Simulation summary

formula & symmetry & case & theory & result \\
\hline
ordered PdSi$_{0.5}$Ge$_{2.5}$P$_{2}$ & P1 & - & PET-MAD-S 1.6 (machine-learned potential) & volume 18.5 Å³ per atom \\
LaBiO$_{2}$Te & I4mm & (1 0 0) surface plane, 4.0 Å thick film & HSE & electron affinity 2.50 eV \\
ordered FeGa$_{0.2}$Al$_{0.8}$ & P4/mmm & (1 1 0) surface plane, 8.1 Å thick film & GGA-PBEsol & mean distance to the nearest neighbour 2.468 Å; distance between the film's outermost nuclei 6.744 Å; shortest distance between two atoms 2.440 Å \\
BaSiSe$_{3}$ & C2/m & (0 0 1) surface plane, 10.7 Å thick film & GGA-PBEsol & calculated band gap 2.28 eV \\
CuPtF$_{6}$ & R-3 & - & GGA-PBEsol & density of states within about 0.4 eV of the Fermi level 0.395 states/eV per atom; spin polarisation near the Fermi level -81.73 %; largest spin moment on one atom 0.660 μB \\
FeAl3 & P42/mnm & (001) surface, 12.6 Å film & r²SCAN & ionization energy 3.98 eV \\
Ge$_{5}$Si & P2$_{1}$ & (1 0 0) surface plane, H-terminated 11.8 Å slab & HSE & distance between the film's outermost nuclei other than H 10.87 Å; shortest distance between two atoms other than H 2.396 Å \\
Mn2Pd9Al & P4/mmm & neutral Pd vacancy (site 2 of 4), 48-atom cell & GGA-PBEsol & mean outward shift of the defect site's first shell of neighbours -0.048 Å; largest shift of a host atom 0.072 Å \\
YTi$_{2}$Ga$_{2}$ & I4/mmm & - & PBEsol+SOC & magnetic moment 0.31 μB per atom \\
UIrSn & P-62m & - & DFT-LDA & magnetic moment 0.69 μB per atom \\
Cd2Hg4S3Se3 & Cm & - & r2SCAN+rVV10 & calculated band gap 0.00 eV \\
BaZnBiSb & I4/mmm & (1 0 0) surface plane, 6.8 Å thick film & r²SCAN & density of states within about 0.2 eV of the Fermi level 0.414 states/eV per atom \\